Crystal; Method; Transition-state Hf–N bond length for the bond being broken [Å]; ν‡ (magnitude of the imaginary frequency, fixed slab) [cm^-1]; Q_ads^TS (Bader, net) [e]; Zero-point energy correction to the forward activation energy [eV]
reaction Hf(cyclo[CCHCHCHCH])(NH)Cl* → Hf(cyclo[CCHCHCHCH])Cl* + NH* on Hf/N-terminated HfN(100); rev-vdW-DF2; 3.09; 82; -1.40; -0.02